Simulation summary

Task: estimate the r²SCAN result for Na4CeSc3Se8 [R-3m].
Answer: theoretical energy band gap 0.3 eV

Q: What does r²SCAN give for La2Ir3PtAs4 [P-4m2]?
A: The theoretical energy band gap is 0.0 eV.

Task: estimate the HSE06 result for C2H6Br2S [P21/c].
Answer: theoretical energy band gap 3.5 eV

Q: What does HSE06 give for Sr7Sn(BO3)6 [R-3]?
A: The theoretical energy band gap is 5.7 eV.

Q: What does HSE06 give for Cs2PdNp3O12 [R-3m]?
A: The theoretical energy band gap is 2.6 eV.

Task: estimate the HSE06 result for Dy2Mo3O10(SeO3)2·H2O [P21/m] (remark: 4f levels left out).
Answer: theoretical energy band gap 2.5 eV

Q: What does r²SCAN give for Ca2Au4Zn3In [P-4m2]?
A: The theoretical energy band gap is 0.0 eV.

Q: What does HSE06 give for Al9Si2O16(BO3) [Cm]?
A: The theoretical energy band gap is 6.8 eV.